Cd3HgSe3S (Amm2) by PBEsol+D3 (remark: doubtful: it includes the strain energy of another functional's geometry) => ΔE_mix vs. Amm2 Cd3HgS4 and Amm2 Cd3HgSe4 7.965 meV per atom
TaWMoP3 (P-6m2), niobium substitutional on tantalum (Nb_Ta) (site 1 of 2), sublattice concentration 1/6 by rev-vdW-DF2 (remark: doubtful: it includes the strain energy of another functional's geometry) => substitutional energy -0.2 eV
Ca2SnS3O (Pmc2_1) by DFT (LDA) => reciprocal of the direction-averaged inverse hole effective mass 0.627 m₀
Co8Pt3 (C2/m), (100)-oriented surface, slab thickness = 3.9 Å by DFT (r2SCAN) => ⟨dNN⟩ 2.402 angstrom, extent of the slab's atomic coordinates along the surface normal 3.069 angstrom, closest atom–atom distance 2.330 angstrom